DFT results

| crystal | symmetry | case | functional | electron affinity χ [eV] |
|---|---|---|---|---|
| rhombohedral BaHfP₂(11-20) surface | R-3m | 3.9 Å film | r2SCAN | 2.57 |
| Ag2CrGaF8 | Cmmm | (010) surface, 11.4 Å film | PBEsol | 4.72 |
| PdZnF6 | R-3 | (11-20) surface, 10.0 Å film | PBEsol | 7.77 |
| cubic SSeSn(1 1 0) surface | F-43m | 9.4 Å film | r2SCAN+D3(BJ) | 4.98 |